At the PBEsol level, Fe6GaSn (space group P-6m2) (no spin) shows a volume of 11.7 Å³ per atom.